Simulation summary

[rev-vdW-DF2 on r²SCAN+rVV10 geometries] organosilicate glass (SiCOH) with 25% of its bridges as Si-CH2-Si (Si32C16O48H32 model), reaction Si-C + H2S → Si-SH + H-C of one molecule with one Si-C bond, mean over 3 typical bonds (remark: the same calculation in r2SCAN+rVV10 missed its lab check on reaction energies; the glass is a bond-switching model): reaction energy (from the free gas and the empty glass, negative if favourable) = 0.64 eV
[RPBE//rev-vdW-DF2] reaction Hf(cyclo[CCHCHCHCH])(Cp)* → Hf(cyclo[CCHCHCHCH])* + (Cp)* on Hf/N-terminated HfN(100) (remark: this method puts whole depositions too far uphill): reaction energy (each species adsorbed separately) = 0.70 eV
[r²SCAN+rVV10] otherwise bare β2(2×4)-reconstructed GaAs(001) surface, reaction In(CH3)2* → InCH3* + CH3* (decomposition of an adsorbed fragment; the group's CH3 moves to a surface As atom that is bonded to its site, and its In atom bonds to a surface As atom that is two bonds from its site) at a threefold atom at the trench's edge and the dimer atom that it bears (Ga-CH3 and As-In(CH3)2), 2.55 nm² cell (remark: not checked against measurements; the surface rearranged as it relaxed): reaction energy (to the product, at the best site found) = -0.19 eV
[r²SCAN+rVV10//rev-vdW-DF2] the reaction SiF4* → SiF3* + F* on Si-terminated Mo5Si3(110) (remark: not checked against measurements): reaction energy (each species adsorbed separately) = -0.44 eV
[r²SCAN+rVV10//rev-vdW-DF2] cyclo[CH(SiCl)CHCHCHCH]* → (Cp)* + SiCl* on the Sc/Si-terminated ScSi(010) surface (axes c < a < b) (remark: not checked against measurements; a bond is so stretched that an adsorbate may be little more than its pieces): reaction energy (each species adsorbed separately) = -2.20 eV
[r²SCAN+rVV10] a-Si:H with 10 at.% H (H12Si108 model), reaction Si-Si + H2S → Si-SH + H-Si of one molecule with one Si-Si bond, at one 2.35 Å bond picked for a low transition state, with the attacked Si bonded to 4 Si, and the leaving Si to 4 Si at angles of 99°, 104° and 119° to the bond (remark: this method missed its lab check on reaction energies; a learned potential made the glass; other bonds change too; some cells of the glass have a lower form): reaction energy (from the free gas and the empty glass, negative if favourable) = -0.25 eV
[RPBE//rev-vdW-DF2] reaction MoCp2* → Mo(cyclo[CCHCHCHCH])(Cp)* + H* on Si-terminated hexagonal MoSi2(10-11) (remark: this method puts whole depositions too far uphill; the surface itself rearranges): reaction energy (each species adsorbed separately) = -0.61 eV
[r²SCAN+rVV10//rev-vdW-DF2] reaction Ir(cyclo[CH2CH2CHCHCH2CHCHCH])(Cp)* → Ir(Cp)* + cyclo[CH2CH2CHCHCH2CHCHCH]* on Ir(100) (remark: this method puts whole depositions too far uphill; an adsorbate's ring lies on the surface, and has nearly left its metal): reaction energy (each species adsorbed separately) = -0.67 eV
[RPBE//rev-vdW-DF2] surface reaction HCOOH_ads → CHOH_ads + O_ads on Mo(321) with 2.7 × 10¹⁴ cm⁻² of preadsorbed CH2CHCH2, 1.11 nm² cell (remark: not checked against measurements): reaction energy (each species adsorbed separately) = -0.93 eV
[rev-vdW-DF2] elementary step N2O* → NO* + N* on O-covered Ru(0001) with 9.8 preadsorbed O atoms per nm², 1.02 nm² cell (remark: not checked against measurements): reaction energy (each species adsorbed separately) = -0.93 eV
[r²SCAN+rVV10//rev-vdW-DF2] Cu–CH3CH(CH2)CH3 bond cleavage in Cu(CH3CH(CH2)CH3)*, giving Cu* and CH3CH(CH2)CH3*, on Al/Cu-terminated η2-CuAl(001) (axes b < c < a) (remark: this method puts whole depositions too far uphill): reaction energy (each species adsorbed separately) = 0.28 eV
[rev-vdW-DF2] reaction C2H2* → 2 CH* on Si-terminated ZrSi2(021) (axes c < a < b) (remark: not checked against measurements): reaction energy (each species adsorbed separately) = -0.59 eV